According to DD-PBE0 on HSE06 geometries, a tantalum–lanthanum defect pair (Ta_Zr–La_Zr) in monoclinic ZrO2 (space group P2_1/c) (charge state -1, total spin 1/2, approximate point group C1) has a total spin population on the La atoms of 0.00 electrons, a total spin population on the O atoms of 0.25 electrons, a total spin population on the Ta atoms of 0.62 electrons and a total spin population on the Zr atoms of 0.12 electrons.
According to DD-PBE0 on HSE06 geometries, La on Zr's site in ZrSiO4 (space group I41/amd) (charge +1, spin 1, about C1 symmetry) (remark: the defect's images may have set the spin's place) has a total spin population on the La atoms of 0.01 electrons, a total spin population on the O atoms of 2.06 electrons, a total spin population on the Si atoms of -0.03 electrons and a total spin population on the Zr atoms of -0.04 electrons.
At the PBEsol on HSE06 geometries level, a vanadium dopant on a lanthanum site in hexagonal La2O3 (charge q = 0, electron spin 1, symmetry ≈ C_3v) shows a total spin population on the La atoms of 0.07 electrons, a total spin population on the O atoms of 0.17 electrons and a total spin population on the V atoms of 1.76 electrons.